First-principles data

| Compound | Space group | Case | Method | Remark | Result |
|---|---|---|---|---|---|
| Ca5Sr4Ba4 (101) surface | I4/m, tetragonal | 11.0 Å thick | r2SCAN | - | density of states within about 0.2 eV of the Fermi level 1.414 states/eV per atom |
| BaAuNiSn2 | P4/nmm | (100) surface, 9.4 Å film | HSE06 | doubtful: it includes the strain energy of another functional's geometry | surface energy 0.75 J/m2 |
| ZrCu3NaSe2S2 | Cmm2, orthorhombic | - | GW (G0W0@r²SCAN) | - | calculated band gap 2.05 eV |
| lead diselenide | I4/mcm, tetragonal | - | HSEsol | - | calculated gap between filled and empty levels 0.049 eV |
| Al3Mn2Si2 | Cm, monoclinic | - | r2SCAN | - | volume 13.1 Å³/atom |
| AuHf4C2S | P-6m2, hexagonal | - | r2SCAN | - | density of states within about 0.4 eV of the Fermi level 0.415 states/eV per atom |
| Zn5HgS3Se3 | Pm, monoclinic | point defect Cl_{S} (next to 2 Hg and 2 Zn), 1/6 substitution | PET-MAD-S 1.6 (machine-learned potential) | - | substitution energy 0.16 eV |
| CuAg7 | Cmmm, orthorhombic | - | r2SCAN | - | lattice constant a 7.817 Å; lattice constant b 11.71 Å; lattice constant c 2.900 Å; density 10.24 g/cm³; mean distance to the nearest neighbour 2.770 Å; shortest distance between two atoms 2.732 Å |
| ordered Cd0.25Hg0.5Zn0.25Te | R3m, rhombohedral | neutral point defect V_{Te} (next to 4 Hg), 32-atom supercell, referenced to the pure elements | LDA | doubtful: it includes the strain energy of another functional's geometry | formation energy 3.14 eV |
| Y2La4O9 | P1, triclinic | point defect N_{O} (site 8 of 9), 1/18 substitution | HSE06 | - | calculated widest gap near the Fermi level 2.741 eV; calculated gap between filled and empty levels 2.028 eV; net spin moment of the cell 1 μB; largest spin moment on one atom 0.747 μB |
| V2Sr3AsO7 | Cm, monoclinic | middle one of the dopant pairs | PBEsol0 | doubtful: it includes the strain energy of another functional's geometry | interaction energy of the pair (negative for attraction) -0.982 eV |
| InLa4Te3 (100) surface | I4/mmm, tetragonal | 12.8 Å thick | r2SCAN | - | calculated band gap 0.00 eV |